Re solute atom at the [11̄0]-axis Σ3 symmetric tilt CSL boundary on the (112) plane of bcc Mo, substituting on the most open Mo site, one solute atom per 0.73 nm² | r2SCAN meta-GGA (remark: this method missed its lab check) | segregation energy from a substitutional site in bulk Mo (negative if bound): -0.14 eV
F at the coincidence boundary between Mo (110) and 3C-SiC (111) terminated by Si, substituting for Mo 1.7 Å from the interface plane, one solute atom per 0.84 nm², matched at 6:5 surface cells, rotated by 19.5°, SiC strained by 2.3% and 0.2% | r2SCAN meta-GGA (remark: not checked against measurements; an idealized interface, with no sites tried inside the SiC) | segregation energy from a substitutional site in bulk Mo (negative if bound): -2.42 eV
W at the Mo(110)/TiN(111) coincidence interface with N-terminated TiN, substituting on the most open Mo site, one solute atom per 0.98 nm², matched at 14:13 surface cells, rotated by 0.8°, TiN strained by 0.2% and -2.7% | r2SCAN meta-GGA (remark: not checked against measurements; an idealized interface, with no sites tried inside the TiN) | segregation energy from a substitutional site in bulk Mo (negative if bound): 0.04 eV
ruthenium at the coincidence-lattice interface of molybdenum (110) with the aluminum-terminated (0001) face of α-phase Al₂O₃, most stable interstitial site, one solute atom per 0.77 nm², matched at 11:4 surface cells, rotated by 7.1°, Al2O3 strained by 2.4% and -3.9% | r2SCAN meta-GGA (remark: not checked against measurements; an idealized interface, with no sites tried inside the Al2O3; the cell's two interfaces act on each other across the thin layer) | segregation energy from a substitutional site in bulk Mo (negative if bound): -0.69 eV
titanium at the coincidence-lattice interface of molybdenum (110) with the oxygen-terminated (0001) face of α-quartz SiO₂, one solute atom per 1.19 nm², matched at 17:6 surface cells, rotated by 4.7°, SiO2 strained by -0.9% and -4.3% | r2SCAN meta-GGA (remark: not checked against measurements; an idealized interface, with no sites tried inside the SiO2; the partner has distorted) | segregation energy from a substitutional site in bulk Mo (negative if bound) (most stable site): -0.95 eV
W at the coincidence interface of Mo(110) with β-Si3N4(0001), one solute atom per 1.05 nm², matched at 15:2 surface cells, rotated by 19.5°, Si3N4 strained by 3.6% and 1.5% | RPBE (remark: not checked against measurements; an idealized interface, with no sites tried inside the Si3N4) | segregation energy from a substitutional site in bulk Mo (negative if bound) (most stable site): -0.01 eV
Cl at the Mo(110)/Ti(0001) coincidence interface, one solute atom per 1.05 nm², matched at 15:14 surface cells, rotated by 0.4°, Ti strained by 1.4% and -0.6% | DFT (PBEsol) (remark: not checked against measurements; an idealized interface, with no sites tried inside the Ti; the partner has distorted; a lower, rearranged form isn't counted) | segregation energy from a substitutional site in bulk Mo (negative if bound) (most stable site): -1.61 eV